Simulation summary

crystal  system  functional  remark  result
cyclo[CH2CH2CHCHCH] adsorbed on Sc/Si-terminated ScSi(010) (axes c < a < b)  -  optB88-vdW//rev-vdW-DF2  the same calculation in rev-vdW-DF2 missed its lab check  formation energy referenced to gas-phase CH4 and H2 3.98 eV
V_O filled by two H in amorphous InGaZnO4  averaged across sites, EF at the CBM, relative to half the O2 and half the H2 energies  hybrid DFT (HSE06)  a learned potential made the glass; not checked against measurements; some of its traps are shallow in r2SCAN, and may ionise in a larger cell  energy of formation for charge state 0 3.81 eV
RhCp adsorbed on Rh(211)  -  RPBE//rev-vdW-DF2  the same calculation in rev-vdW-DF2 missed its lab check  ΔEf (vs. Rh(s), CH4(g), H2(g)) 5.44 eV
CuO(iPr-amd) adsorbed on Cu(111)  iPr-amd: N,N'-diisopropylacetamidinate  optB88-vdW//rev-vdW-DF2  the same calculation in rev-vdW-DF2 missed its lab check  formation energy E_f with respect to solid copper and gaseous CH4, NH3, H2O and H2 6.46 eV
molecular N2 trapped interstitially in an amorphous In/Ga/Zn oxide, In:Ga:Zn = 2:1:1  relative to N2 gas with EF at the conduction band minimum, for a void-adjacent site whose q = 0 configuration is molecular N2 with neither N metal-bound  HSE06 (relaxed in HSE06)  a learned potential made the glass; not checked against measurements; without dispersion; one site in one model  energy of formation for charge state 0 0.17 eV
Si adatom on Mo(110) already carrying 10.7 F atoms/nm²  simulation cell of 1.12 nm² in the surface plane  rev-vdW-DF2  this method missed its lab check on clean surfaces; the layer rearranges into a higher form than its reference, and a lower one may exist; the layer has a lower arrangement that the search missed  formation energy referenced to gas-phase SiH4 and H2 -0.75 eV; adsorption energy penalty vs. the clean surface (positive = weaker binding) 0.41 eV
SiH2OCH(CH2N(CH3)2)(CH3) adsorbed on Ni/Si-terminated NiSi(010) (axes b < a < c)  -  r²SCAN+rVV10//rev-vdW-DF2  the same calculation in rev-vdW-DF2 missed its lab check  formation energy with gas-phase CH4, NH3, H2O, SiH4 and H2 molecules as reference 1.99 eV
F on O's site in amorphous In-Ga-Zn oxide (In:Ga:Zn = 4:2:3)  at an O site originally bonded to Ga at 1.80 Å, Zn at 1.89 Å, In at 2.14 Å, Fermi level at the conduction band minimum, against ½F2 and ½O2  HSE06 (relaxed in HSE06)  a learned potential made the glass; not checked against measurements; one site in one model; the ion has left its site, so it's more like an interstitial near a neutral vacancy  energy of formation for charge state -1 0.65 eV
atomic O adsorbed on Si-terminated ZrSi2(021) (axes c < a < b)  -  rev-vdW-DF2  this method missed its lab check  formation energy referenced to gas-phase H2O and H2 -1.51 eV
F_i in amorphous Ga2O3  mean over sites, Fermi level at the conduction band minimum, against ½F2  DFT (r2SCAN)  a learned potential made the glass; not checked against measurements  energy of formation for charge state -1 -3.65 eV
self-trapped holes (a peroxide at charge +2) in amorphous Ga-Zn oxide (Ga:Zn = 2:1)  on atoms within a few Å of an O site at the top of the valence band, originally bonded to Ga at 1.85 Å, Zn at 1.91 Å, Zn at 1.94 Å, Fermi level at the conduction band minimum, against the perfect film  DFT (r2SCAN)  a learned potential made the glass; not checked against measurements, and a related check on crystals missed; a single hole may be bound too weakly; one site in one model; the holes would rather be in the valence band  energy of formation for charge state +1 2.26 eV
PO on Si-terminated NiSi2(111)  -  optB88-vdW//rev-vdW-DF2  the same calculation in rev-vdW-DF2 missed its lab check  reaction energy to form it from the gases H2O, PH3 and H2 -1.16 eV